Calculations on one Cl2 molecule in densified amorphous SiO2 network (guest at the saddle point in one glass model's migration bottleneck, inside a ring with 8 Si and 8 O members, centred 2.12 Å from the nearest atom before gas insertion, tightest contact Cl to O 2.65 Å) with r2SCAN+rVV10 (remark: the glass is a bond-switching model; for the intact gas, which may also react with the glass; a lower path may be missing) yield a net Bader charge on the molecule of -0.01 e, an internuclear distance of the molecule's bond of 1.954 Å, a maximum displacement magnitude among the glass matrix atoms of 0.93 Å and a glass strain energy of 2.20 eV. Calculations on one NO molecule in organosilica glass (SiCOH) with Si:CH3 = 3:2 (model composition Si27C18O45H54) (most favorable site in one cell, center to nearest glass atom 2.84 Å before insertion, shortest contact after insertion 2.65 Å for N–H, no thermal motion) with r2SCAN+rVV10 (remark: the glass is a bond-switching model; the search can miss sites where the gas takes an electron or reacts) yield a net Bader charge on the molecule of -0.01 e, a spin moment on the molecule normalized to the free-molecule value of 0.97, an internuclear distance of the molecule's bond of 1.164 Å, a maximum displacement magnitude among the glass matrix atoms of 0.10 Å and a glass strain energy of 0.01 eV. With r2SCAN+rVV10, we obtain for one Cl2 molecule in amorphous organosilicate dielectric (SiCOH) with a CH2 bridge fraction of 0.25 (model composition Si32C16O48H32) (most favorable site in one cell, center to nearest glass atom 3.25 Å before insertion, shortest contact after insertion 2.90 Å for Cl–O, no thermal motion) (remark: the glass is a bond-switching model; for the intact gas, which may also react with the glass) a net Bader charge on the molecule of -0.03 e, an internuclear distance of the molecule's bond of 2.002 Å, a maximum displacement magnitude among the glass matrix atoms of 0.08 Å and a glass strain energy of 0.01 eV. Calculations on one CO2 molecule in amorphous SiCN:H dielectric whose H atomic fraction is 39% (represented by Si36N22C28H54) (most favorable site in one cell, center to nearest glass atom 2.77 Å before insertion, shortest contact after insertion 2.52 Å for O–H, no thermal motion) with r2SCAN+rVV10 (remark: the glass is a bond-switching model; for the intact gas, which may also react with the glass) yield a net Bader charge on the molecule of -0.04 e, a greatest distance between bonded atoms of the molecule of 1.170 Å, a maximum displacement magnitude among the glass matrix atoms of 0.11 Å and a glass strain energy of 0.01 eV. With r2SCAN+rVV10, we obtain for one HCl molecule in Si30C10O55H30 supercell representing OSG (SiCOH) with 1 terminal methyl per 3 Si (most favorable site in one cell, center to nearest glass atom 2.93 Å before insertion, shortest contact after insertion 1.93 Å for H–O, no thermal motion) (remark: the glass is a bond-switching model) a net Bader charge on the molecule of -0.01 e, an internuclear distance of the molecule's bond of 1.297 Å, a maximum displacement magnitude among the glass matrix atoms of 0.35 Å and a glass strain energy of 0.04 eV. With r2SCAN+rVV10, we obtain for one N2 molecule in borophosphosilicate glass with three B and two P to 14 Si (modelled as Si28B6P4O75) (at one cell's bottleneck, in a ring of 5 Si, 1 B, 1 P and 7 O atoms, centred 2.26 Å from the nearest atom of the undisturbed glass, closest contact N to B 2.54 Å, at the transition state) (remark: the glass is a bond-switching model) a net Bader charge on the molecule of -0.01 e, an internuclear distance of the molecule's bond of 1.112 Å, a maximum displacement magnitude among the glass matrix atoms of 0.49 Å and a glass strain energy of 0.34 eV. With r2SCAN+rVV10, we obtain for one N2 molecule in hydrogenated amorphous silicon-carbon alloy (a-SiC:H) with 42 at.% H (model composition Si40C44H60) (activated complex at the bottleneck of one simulation box, ring composition Si12C12, nearest atom of the unperturbed glass 1.37 Å from the center, minimum guest–host separation r(N···H) = 2.19 Å) (remark: the glass is a bond-switching model) a net Bader charge on the molecule of -0.11 e, an internuclear distance of the molecule's bond of 1.115 Å, a maximum displacement magnitude among the glass matrix atoms of 0.89 Å and a glass strain energy of 0.96 eV. With r2SCAN+rVV10, we obtain for one H2O molecule in P-doped amorphous SiO2 (PSG) with eight Si atoms for every P atom (simulation cell Si32P4O74) (most favorable site in one cell, center to nearest glass atom 2.53 Å before insertion, shortest contact after insertion 1.72 Å for H–O, no thermal motion) (remark: the glass is a bond-switching model) a net Bader charge on the molecule of -0.01 e, a greatest distance between bonded atoms of the molecule of 0.979 Å, a maximum displacement magnitude among the glass matrix atoms of 0.16 Å and a glass strain energy of 0.13 eV.